## rhombohedral Li$_4$AuCuSb$_2$ in R3m, no. 160, (11$\bar{2}$0) surface, 9.0 Å thin film
DFT-PBEsol results
mean distance to the nearest neighbour: 2.619 Å
distance between the film's outermost nuclei: 7.682 Å
shortest distance between two atoms: 2.536 Å

## hexagonal ordered Rb$_3$P$_{0.5}$As$_{0.5}$ in P$\bar{6}$m2, no. 187, neutral Rb-site vacancy (VRb) (next to 3 As, 1 P and 7 Rb), 24-atom host supercell, chemical potentials taken from the elemental phases
DFT-PBE results
formation energy: 0.5 eV

## HfZr2TiS8 in Amm2
MACE-MPA-0+D3(BJ) (machine-learned potential) results
volume: 22 Å³ per atom

## monoclinic PtPdGeSi in P2$_1$/m, no. 11
DFT-PBEsol results
shortest distance between two atoms: 2.414 Å

## rhombohedral ordered In$_{0.5}$Ga$_{0.5}$S$_{0.5}$Se$_{0.5}$ in R3m, no. 160, I replacing Se (ISe), 1/7 substitution
PBE+D3(BJ) results
lattice constant a: 3.858 Å
lattice constant c: 24.05 Å
mean distance from the doped site to its 3 nearest neighbours: 2.825 Å
change in volume per atom: 2.254 %

## Pt5S2Se8 in P-3m1, neutral Se interstitial, 45-atom cell, from the pure elements
r2SCAN+rVV10 results
remark: doubtful: it includes the strain energy of another functional's geometry
formation energy: 2.7 eV

## trigonal VNbCN in P3m1, no. 156
TPSS results
density of states within about 0.4 eV of the Fermi level: 0.503 states/eV per atom

## monoclinic ordered InAs$_{0.5}$Sb$_{0.5}$ in Cm, no. 8, (010) surface, 5.7 Å thin film
DFT-PBEsol results
surface energy: 0.3 J/m²

## WMo$_2$S$_3$Se$_3$, two-dimensional structure
DFT-PBEsol results
remark: doubtful
electron affinity: 4.0 eV

## zinc-blende Si$_{0.5}$Ge$_{0.5}$
DFT-HSE06 results
calculated widest gap near the Fermi level: 1.268 eV
calculated gap between filled and empty levels: 1.268 eV
measured: Si0.5Ge0.5 (alloy, amorphous): optical gap 1.43 eV (film, hydrogenated a-Si,Ge:H, about 50 at.% Ge, magnetron sputtered, Tauc plot)

## cubic ZrCu$_2$Cd in Fm$\bar{3}$m, no. 225
PW91 results
density of states within about 0.2 eV of the Fermi level: 0.350 states/eV per atom
mean Fermi velocity: 5.310 10⁵ m/s

## orthorhombic Ti$_3$Nb$_2$N$_5$ in Immm, no. 71, (001) surface, 22.8 Å thin film
r2SCAN+rVV10 results
work function: 3.4 eV

## rhombohedral Ti$_3$InO$_6$ in R3, no. 146
DFT (LDA) results
density of states within about 0.4 eV of the Fermi level: 0.696 states/eV per atom
spin polarisation near the Fermi level: 22.93 %
largest spin moment on one atom: 0.530 μB

## monoclinic ordered MoTe$_{1.5}$S$_{0.5}$ in Cm, no. 8
rVV10 results
volume: 25 Å³ per atom

## tetragonal Na$_2$Sn$_5$Bi in I4/mmm, no. 139
DFT-r2SCAN results
density: 6.579 g/cm³
mean distance to the nearest neighbour: 3.344 Å
lattice constant a: 6.687 Å
lattice constant c: 9.577 Å
mean distance from Sn to its 12 nearest neighbours: 3.358 Å
mean distance from Bi to its 12 nearest neighbours: 3.358 Å

## VS$_2$ (vanadium disulfide), Bi replacing vanadium (Bi$_\text{V}$) in a sheet, 1/12 substitution
DFT-PBEsol results
lattice constant a: 3.216 Å
height between the outermost atoms: 3.015 Å
mean distance from the doped site to its 6 nearest neighbours: 2.601 Å
change in area per atom: 6.066 %

## trigonal ordered In$_{0.25}$Ga$_{0.75}$Te$_{0.25}$Se$_{0.75}$ in P3m1, no. 156, neutral interstitial Ga (Ga$_\text{i}$), -2.4% biaxial strain in the (0001) plane of the ordered structure, 32-atom supercell, referenced to the pure elements
PBE+D3(BJ) results
formation energy: 1.3 eV

## rhombohedral In$_2$NAs in R3m, no. 160, (11$\bar{2}$0) surface, 7.7 Å thin film
DFT-PBEsol results
electron affinity: 4.5 eV

## rhombohedral Ca$_2$N (dicalcium nitride) in R$\bar{3}$m, no. 166, (11$\bar{2}$0) surface, 5.3 Å thin film
DFT-PBEsol results
mean distance to the nearest neighbour: 2.224 Å
distance between the film's outermost nuclei: 3.466 Å
shortest distance between two atoms: 2.171 Å

## wolframite-type nickel tungstate, Cr replacing Ni (CrNi), 1/4 substitution
DFT-PBE results
calculated widest gap near the Fermi level: 0.618 eV
calculated gap between filled and empty levels: 0.000 eV
measured: undoped NiWO4 (wolframite, P2/c): band gap 2.97 eV

## L12 AuAg3 in Pm-3m, (111) surface, 4.7 Å film
EAM (force field) results
surface energy: 0.9 J/m²

## orthorhombic Ga$_2$BAs$_3$ in Imm2, no. 44, (100) surface, 3.8 Å thin film
DFT-PBE results
surface energy: 0.4 J/m²

## HfSn$_2$Te$_5$Se, two-dimensional structure
DFT-r2SCAN results
density of states within about 0.4 eV of the Fermi level: 0.309 states/eV per atom

## tetragonal NaScHgCd in P4mm, no. 99, (110) surface, 7.4 Å thin film
revPBE results
remark: doubtful: it includes the strain energy of another functional's geometry
surface energy: 0.8 J/m²

## orthorhombic ordered Zr$_{0.5}$Ti$_{0.5}$GeO$_4$ in Immm, no. 71
DFT-PBEsol results
mean distance from Zr to its 6 nearest neighbours: 2.062 Å

## monoclinic ordered W$_{0.5}$Mo$_{0.5}$O$_3$ in Pm, no. 6
DFT-PBE results
remark: doubtful
mean electron effective mass: 0.84 electron masses

## Ti4NbN5 in C2/m, neutral N vacancy (next to 2 Nb and 4 Ti), 30-atom cell, from the pure elements
PET-MAD-S 1.6 (machine-learned potential) results
formation energy: 1.9 eV

## ε-Fe2N-type ditungsten carbide, S replacing C (SC) (site 1 of 2), 1/9 substitution
PET-MAD-S 1.6 (machine-learned potential) results
substitution energy: 2.5 eV

## rhombohedral Hf$_8$C$_5$ in R$\bar{3}$m, no. 166, Ta replacing Hf (TaHf) (3-fold site), Ta doping level: 12.5%
DFT-PBE results
remark: doubtful: the average over energy may be far from the value at the Fermi level itself, and can even change the other way
density of states within about 0.4 eV of the Fermi level: 0.342 states/eV per atom

## tetragonal TiVO$_4$ in P$\bar{4}$2$_1$m, no. 113, (100) surface, 9.1 Å thin film
vdW-DF-cx results
largest spin moment on one atom: 1.317 μB

## rhombohedral SrPtZnGa in R3m, no. 160, (11$\bar{2}$0) surface, 8.7 Å thin film
DFT-PBEsol results
surface energy: 1.0 J/m²

## monoclinic ordered GeSe$_{0.5}$Te$_{0.5}$ in Cm, no. 8, (010) surface, 4.0 Å thin film
DFT-r2SCAN results
ionization potential: 5.1 eV